Calculated properties

formula; space group; theory; result
BaCaNi2Si2; P4mm; r2SCAN+rVV10; "elastic constant C11 108 GPa; elastic constant C12 5.9 GPa; elastic constant C13 20.0 GPa; elastic constant C33 25.7 GPa; elastic constant C44 19.6 GPa; elastic constant C66 27.2 GPa"
AlTiNbO6; P42nm; r2SCAN; "in-plane (ab) electron effective mass 2.7 m0; c-axis electron effective mass 0.91 m0"
ScHfPd4; C2/m; r2SCAN; "Sc 3d PDOS at EF (states/eV/Sc atom) 0.73; Hf 5d PDOS at EF (states/eV/Hf atom) 0.91; Pd 4d PDOS at EF (states/eV/Pd atom) 0.18"
Cr4Ir5Zn; P4/mmm; r2SCAN; "Fermi-level density of states g(EF) in the presence of SOC 1.00 per eV per atom; cohesive energy including spin-orbit coupling 4.98 eV/atom"